DFT results

ReFeAs (P$\bar{6}$2m, #189), under an applied pressure of 10 GPa by DFT (PBE) → mean atomic volume 12.7 Å³ per atom
TaV2MoCN3 (P3m1) by DFT (PBE) → ΔH$_{f}$ -0.68 eV per atom
rock-salt BaS (Fm$\bar{3}$m, #225) by GLLB-SC → calculated E$_{g}$^dir 4.628 eV [observed: smallest direct gap 3.94 eV (NaCl structure, 2 K, at X)]
ordered Ge$_{0.3}$Si$_{0.7}$ (Cm, #8), biaxially strained by +2% in the (100) plane by DFT (PBE) → maximum first-shell Ge–neighbour separation r$_{max}$ 2.487 Å, (100) out-of-plane strain -0.918 %
ordered WSe$_{1.5}$S$_{0.5}$, freestanding sheet, +3% uniaxial strain along the shortest lattice vector by GFN1-xTB (tight binding) → average electron effective mass 0.43 m_0
NbMoN$_{2}$ (Cm, #8) by DFT (PBEsol) → electronic density of states near the Fermi level (within about 0.4 eV) 0.378 states/eV per atom
tetragonal perovskite PbTiO$_{3}$ by DFT (PBEsol) → density ρ 8.011 g/cm3, average distance from each atom to its closest neighbor 1.997 Å, cell length a 3.870 Å, lattice constant c 4.194 Å, shortest interatomic distance involving Pb 2.514 Å [observed: density 7.9 g/cm³ (single crystal), a = 3.903, c = 4.154 Å (tetragonal perovskite, 293 K)]
Fe$_{5}$Co$_{2}$ (Fmmm, #69) by EAM (force field) → wavenumber of the lowest-lying optical phonon at the Brillouin zone centre (negative if imaginary) 41.09 cm⁻¹
Li2Nb2O3Se3 (R3) by SevenNet-l3i5 (machine-learned potential) (remark: without LO-TO splitting) → highest optical phonon frequency at Γ 658 cm⁻¹
rock-salt InP (Fm-3m) by DFT (PBEsol) → second-order elastic constant C$_{44}$ 28.33 GPa, ν$_{VRH}$ 0.302, longitudinal sound speed in the polycrystalline material 4.790 km/s, polycrystalline transverse sound velocity 2.549 km/s, θ$_{D}$^el 310.7 K [observed: InP (F-43m): Poisson's ratio 0.36, longitudinal speed of sound 4.99 km/s; InP (zincblende, F-43m): transverse speed of sound 3.103 km/s (300 K, one of two shear modes), Debye temperature 420 K (273 K, calorimetric)]
NiPdSi$_{2}$ (P2$_{1}$/m, #11), keeping the NiPdGe$_{2}$ lattice by DFT (PBE) → average distance from each atom to its closest neighbor 2.414 Å, average first-shell bond length around the Si site 2.555 Å
Nb4CN3 (Cmmm) by r2SCAN meta-GGA → ΔH$_{f}$ -1.07 eV per atom